DFT results

rhombohedral ordered SnS1.25Se0.75 in R3m by LDA → formation energy -0.4 eV per atom
monoclinic ordered Ge0.5Sn1.5SiN4 in C2 by GGA-PBEsol → formation energy -0.3 eV per atom
TaSi4C5 in Imm2 by MACE-MPA-0 (machine-learned potential) → formation energy -0.1 eV per atom
orthorhombic HgSnSTe in Amm2 by PET-OMat-S (machine-learned potential) (remark: doubtful: it includes the strain energy of another functional's geometry) → formation energy -0.1 eV per atom
orthorhombic Pt3Cd3Ga2 in Pmm2 by GGA-PBEsol → formation energy -0.2 eV per atom
cubic MgAgZnPb in F-43m by optB88-vdW (remark: doubtful: it includes the strain energy of another functional's geometry) → formation energy 0.1 eV per atom
cubic MoCd3 in Pm-3m by PET-OMat-S (machine-learned potential) → formation energy 0.3 eV per atom
monoclinic HfV2C3 in C2/m by GGA-PBE → formation energy -0.5 eV per atom
tetragonal ordered HgS0.5Te0.25Se0.25 in P-4m2 by PET-OMat-S (machine-learned potential) → formation energy -0.1 eV per atom
orthorhombic PtCu2 in Immm by GGA-PBE → formation energy -0.1 eV per atom
HfZrGeSnO8 in I-4 by GGA-PBE → formation energy -2.5 eV per atom
orthorhombic MoFeNi2 in Pmmm by revTPSS (remark: doubtful: it includes the strain energy of another functional's geometry) → formation energy 0.0 eV per atom